With r2SCAN+rVV10, we obtain for a Ge atom (in C3H9GeO3; bonded to 3 O, and to Cu of the surface) of reacted Ge(OMe)4 (split into C3H9GeO3 (on Cu) and CH3O (on Cu)) on pristine Cu(111) (coverage 1.14 per nm²) (remark: other products may be lower) a minimum bond distance r_min(Ge–O) of 1.79 angstrom, a length of the longest germanium–oxygen bond of 1.85 angstrom, a Ge(adsorbate)-Cu(surface) bond distance of 2.30 angstrom and a vertical distance above the highest heavy atom of the adsorbate-free surface of 2.1 angstrom.